amorphous Ta2N, nspin = 1, connectivity from covalent radii with 0.45 Å tolerance on their sum by DFT (r2SCAN) (remark: a learned potential made the glass) => mean N-Ta distance 2.19 Å, mean Ta-Ta distance 3.11 Å
amorphous Ta4N5, without spin, neighbours within 0.45 Å of the summed covalent radii by DFT (r2SCAN) (remark: a learned potential made the glass) => mean N-Ta distance 2.16 Å, mean Ta-Ta distance 3.26 Å